Computed values

1. strontium metasilicate (SrSiO₃) (Pm-3m), neutral interstitial F atom, 40-atom cell: r2SCAN+rVV10 computed largest spacing between adjacent energy levels near the Fermi level 1.899 eV, computed gap between the highest occupied and lowest unoccupied levels 1.899 eV
2. cubic MoBaO₃, Ba-site Na, 12.5% Na: DFT-r2SCAN electronic density of states near the Fermi level (within about 0.4 eV) 0.362 states/eV per atom
3. Rh₅Ti₄Mg (P4/mmm): DFT-PBEsol formation energy from the elements -0.75 eV per atom
4. Hf₂Te₃ (R-3), neutral interstitial N atom, 30-atom cell, Te-rich: DFT-HSE06 (remark: doubtful: it includes the strain energy of another functional's geometry) E_f -0.52 eV
5. (1 0 0) MnSrSb₂ surface (P4/nmm), 4.4 Å film: DFT-PBEsol (remark: not the ground state) electronic density of states near the Fermi level (within about 0.2 eV) 0.450 states/eV per atom, degree of spin polarisation around EF -25.06 %, maximum site-projected spin moment 3.440 Bohr magnetons
6. NiYb₂BaO₅ (Immm): PBEsol+SOC (remark: 4f moments left out) electronic density of states near the Fermi level (within about 0.2 eV) 0.294 states/eV per atom, maximum site-projected spin moment 0.870 Bohr magnetons, largest orbital moment magnitude on any atom 0.074 Bohr magnetons
7. NbV3Mo2Al2 (C2): DFT-PBEsol average volume per atom 14.5 A^3/atom
8. (0 1 0) WScO₄ surface (Cmmm), 6.9 Å film: MS-PBEl (remark: doubtful: it includes the strain energy of another functional's geometry) surface energy γ 0.55 J/m^2